Al₂MgGe₂Se₆ [#121] by r2SCAN+rVV10 -> volume 28.2 Å^3/atom
Cu3TaTe2Se2 [Cmm2] by HSE06+D3 -> theoretical band gap E_g 1.38 eV
Si: the Si(001) surface with 2 N, 1 O and 1 H added, and 1 Si removed, structure a4f394 by our DFT code (PBEsol) -> E_rel (start = 0) -1.42 eV
OsUB₄ [#65] by DFT (r2SCAN) -> enthalpy of formation -0.53 eV per atom
ditantalum silicide [#140] by DFT (r2SCAN) -> enthalpy of formation -0.61 eV per atom; vs experiment: formation enthalpy -127 kJ/mol (298 K)
strontium zincate [#62] by DFT (r2SCAN) -> enthalpy of formation -2.33 eV per atom
MgSnI4 [P-31m] by hybrid DFT (HSE06) -> theoretical minimum direct band gap 3.05 eV
aluminum orthotantalate [#12] by DFT (r2SCAN) -> enthalpy of formation -3.20 eV per atom
Nb₃B₂ [#127] by DFT (PBE) -> enthalpy of formation -0.66 eV per atom
CHA-type silicon(IV) oxide by DD-r2SCANH -> theoretical band gap E_g 11.57 eV; vs experiment: SiO2 (quartz, P3121): band gap 9.0 eV (approximate)
scandium oxide fluoride [#61] by r2SCAN+rVV10 -> magnetic moment per atom 0.00 μ_B/atom
Y2S3 [Pnma], P on S's site by r2SCAN+rVV10, against HSE06's band edges -> donor ionisation energy (E_C − E_D) 0.28 eV, dopant acceptor level above the valence band maximum 1.13 eV, deepest defect transition level, from the nearer of the VBM and CBM 0.28 eV
Al₂MgSe₂S₂ [#166] by DD-RSH-CAM with spin-orbit coupling -> theoretical band gap E_g 2.09 eV
diyttrium triselenide [#70] by r2SCAN+rVV10 -> calculated density 4.82 g/cm^3, signed distance to the hull of all other phases (positive above) -69 meV/atom, cohesive energy 5.55 eV per atom; vs experiment: density 5.13 g/cm³
Pt₂La₃ [#221] by r2SCAN+rVV10 -> enthalpy of formation -0.23 eV per atom
PbMg2I6 [P-31m] by DFT (r2SCAN) -> r2SCAN electronic dielectric constant 4.50
MgZnSe₂/GaAs (cation first, ε = +0% in GaAs) by DFT (PBEsol) -> magnitude of the barrier strain 2.16 %
RhCoO₃ [#148] by DFT (r2SCAN) -> bulk modulus B 264 GPa
BiIO₆ [#148] by r2SCAN+rVV10 -> calculated density 7.29 g/cm^3, cohesive energy 3.11 eV per atom
neptunium diarsenide(001) surface [#129] by RPBE -> RPBE adsorption energy of H 0.02 eV
yttrium platinum antimonide [#62] by DFT (r2SCAN) -> enthalpy of formation -1.20 eV per atom
Al₂LaSi₂ [#164] by DFT (r2SCAN) -> magnetic moment per atom 0.00 μ_B/atom
TaZn₂TlO₆ [#146] by r2SCAN+rVV10 -> volume 11.6 Å^3/atom
Ge, doped with 10^20.57 cm⁻³ Ga, grown at 900 °C by HSE (25% exact exchange in Si, 33% in Ge) -> acceptor depth 0.00983 eV
KLiSiF6 [F-43m] by an estimate of Eu²⁺'s light (r2SCAN+U ΔSCF and a learned potential's force constants) -> estimated Stokes shift of the Eu²⁺ emission 0.16 eV, estimated Eu²⁺ emission bandwidth at 300 K 156 meV
Ga₄Mo₂Hf [#139] by DFT (r2SCAN) -> calculated density 9.66 g/cm^3, signed distance to the hull of all other phases (positive above) 62 meV/atom, cohesive energy 4.41 eV per atom, electronic DOS g(E_F) 0.38 per eV per atom
dilute solid solution of antimony in copper held at 250 °C and −1.5 GPa by DFT (PBEsol) (remark: positive pressure is hydrostatic tension) -> binding energy of the vacancy–solute complex 0.483 eV, lattice relaxation volume of the solute 10.9 Å3
Ba2Ca(BO3)2 [C2/m] by DFT (PBE) -> enthalpy of formation -2.85 eV per atom
Pt₇Ni₂V [#6] by DFT (r2SCAN) -> enthalpy of formation -0.22 eV per atom
GaP grown at 1000 °C with anion share 0.8, incorporating 30% GaAs and 10^19 zinc atoms per cm³ by VASP (PBEsol) -> log10 of the p-type carrier density in 1/cm³ 19.00, log₁₀ of the solubility C_sol in cm⁻³ 20.48, solute supersaturation Δμ -0.722 eV
Li2RuGe [F-43m] by DFT (r2SCAN) -> magnetic moment per atom 0.00 μ_B/atom
vacancy-ordered double perovskite cesium hexachlorotellurate(IV) [#225] by DD-r2SCANH with spin-orbit coupling -> bandgap difference (lowest direct − fundamental, DD-r2SCANH) 0.24 eV